Compound, Symmetry, Case, Functional, Remark, Result
SrPbF4(11-20) surface, #166, 4.2 Å thick film, DFT-PBE, -, calculated smallest valence-to-conduction band gap at the same k-point 5.301 eV
ordered AlAs0.25P0.5Sb0.25, #25, -, DFT-PBE, -, average nearest-neighbor distance around P (CN = 4) 2.425 Å
SnSi2S6, #5, -, MACE-MPA-0 (machine-learned potential), -, cell volume per atom 24.5 Å³/atom
ordered Hf0.5Ti0.5O2(110) surface, #109, 4.7 Å thick film, DFT-HSE06, -, E_vac − E_CBM 3.42 eV
potassium antimonide (K3Sb), #194, "(0001) face, 21.4 Å thick film", PET-OMat-S (machine-learned potential), -, surface energy per unit area 0.17 J m-2
ordered Si0.5Ge0.25Sn0.25(11-20) surface, #156, 8.1 Å film with H-terminated surfaces, DFT-PBEsol, -, centre-to-centre vertical distance between the film's highest and lowest atoms other than hydrogen 6.312 Å; shortest distance between non-H atoms 2.396 Å
VSn2S3Se3, #8, "atomically thin sheet, 2L", DFT (LDA), doubtful, work function Φ 5.69 eV
ordered Al0.8In0.2As0.6Sb0.4, #8, -, DFT-PBEsol, -, cell volume per atom 26.3 Å³/atom